Calculated properties

LAK with a full core hole on r²SCAN geometries gives an O atom (of a hydroxyl; neighbours Ga at 2.11 Å (which has 6 O), In at 2.18 Å (6 O), In at 2.51 Å (6 O); H at 1.008 Å; 1.01 Å from the defect) at interstitial H (charge +1; as a hydroxyl; nearest metals Ga at 2.5 Å, In at 2.5 Å, In at 2.6 Å, Ga at 2.7 Å and In at 2.8 Å) in amorphous indium gallium zinc oxide with an atomic ratio of In:Ga:Zn = 4:2:3 (remark: such values missed their lab check; a learned potential made the glass) a shift of the onset of the O K-edge absorption (relative to the same atom without the defect) of 1.53 eV and a shift of the centroid of the O K-edge absorption (relative to the same atom without the defect) of 1.02 eV.
DD-PBE0 on HSE06 geometries predicts that Cd on C's site in C [Fd-3m] (charge 0, spin 1, about C3v symmetry, nucleus: C with 3 C at 1.49 Å and 1 Cd at 1.89 Å, 3.15 Å from the atom with the most spin) has an isotropic ¹³C hyperfine coupling a of -3.84 MHz, an axial ¹³C hyperfine coupling b (A∥ = a + 2b) of -0.67 MHz and a net spin on the atom (in its Voronoi cell) of 0.002 electrons.
LDA on r²SCAN+rVV10 geometries gives a free-standing (001) film of 6 cation layers cut from polar orthorhombic (Pca21) ZrO2 (polar axis c, 1×2 cell, with 2 × (OH⁻ added on the positive face and H⁺ added on the negative face), doped with 1 Ce for Zr per 53 Å² cell, dopants in the outermost cation layer at the polarization's positive face) (remark: the same calculation in r2SCAN+rVV10 missed its lab check) a segregation energy from the film's middle (negative if favorable) of -0.411 eV per Ce.
a mean-field microkinetic model on rev-vdW-DF2 (worse than guessing on published processes) gives Ni2Al3 deposition by thermal ALD on (10-11)-oriented, aluminum-terminated Ni2Al3 exposed to bis(cyclopentadienyl)nickel(II) and then Al(CH3)3 in each cycle (doses: 10 Pa for 2 s then 100 Pa for 10 s, with 5 s purges) (remark: this model missed its lab check; the model has no sink for the precursor's carbon, so any that stays limits growth; no growth of Ni2Al3, with solid C favoured; that may be false, as this functional puts deposition too far uphill) a net Al growth per cycle (100 °C) of 0.00 atoms/nm², a net Ni growth per cycle (100 °C) of 0.00 atoms/nm², a net Al growth per cycle (200 °C) of 0.00 atoms/nm² and a net Ni growth per cycle (200 °C) of 0.00 atoms/nm².
r²SCAN ΔSCF on r²SCAN+rVV10 geometries predicts that a Co atom (bonded to 5 C and Co; one of 2 alike) of intact adsorbed dicobalt hexacarbonyl tert-butylacetylene on fluorinated monoclinic HfO2(-111) surface (18.3 F/nm²) (surface concentration Γ = 0.76 nm⁻²) (remark: its lab check passed, but had no case like this; the surface is metastable, as it has a lower form; its calibration, in a metal, may not carry over; a bond of the surface opens; less sure, as electrons probably drifted into a level that the hole pulls down; less sure for a transition metal in a compound) has a core-level Co 2p3/2 binding energy (from the vacuum level of the adsorbate-free surface, calibrated to one measured line) of 786.89 eV.
DFT (r2SCAN) predicts that Hg substituting for Al at the Σ9 (221)[1-10] symmetric tilt grain boundary in fcc Al (one Hg atom per 0.48 nm² of boundary, pulled along its normal at 0 K with the lateral lattice held, 80-site bicrystal 5.6 Å across at its narrowest with boundaries 14 Å apart) (remark: a rearranged structure's, as it gave way in part first, so it may depend much on the loading steps) has a mean lateral stress (at the highest normal stress, tension positive) of 6.4 GPa and a shear stress on the boundary plane (at the highest normal stress) of 0.1 GPa.
hybrid DFT (HSE06) predicts that the (As(N) + Mn(Ga)) complex in wurtzite GaN (charge +1, spin 3/2, about Cs symmetry, nucleus: Ga with 4 N at 1.94 to 1.99 Å, 3.19 Å from the atom with the most spin, mean of 2 alike) (remark: the isotropic part lacks core polarization) has an isotropic ⁶⁹Ga hyperfine coupling a of 13.5 MHz and an axial ⁶⁹Ga hyperfine coupling b (A∥ = a + 2b) of 0.65 MHz.
ωB97M-V/SMD//B3LYP-D4 with 12 explicit outer waters predicts that the 0/−1 couple [Cu(C4H4O4)(H2O)5]/[Cu(C4H4O4)(H2O)2]⁻ in water, with 3 H2O released (ligand, in any protonation state: succinate) (remark: the method's mean absolute error on like measurements is 0.19 V) has a standard reduction potential vs SHE of 0.05 V.